Simulation summary

With r²SCAN, we obtain for the B(Si)–Va(C) center in 4H-SiC (space group P6_3mc) (4H, q = +1, C site (4 × Si at 1.88–1.90 Å) + Si site (4 × C at 1.89–1.90 Å)) (remark: such values missed their lab check; the frozen core may make Si's shifts 10 to 20% too large) a ΔEB(Si 2p) relative to the perfect crystal (initial state, mean of 3 atoms 2.6 Å from the defect centre) of 0.94 eV and a ΔEB(Si 2p) relative to the perfect crystal (initial state, mean of 3 atoms 3.7 Å from the defect centre) of 0.32 eV.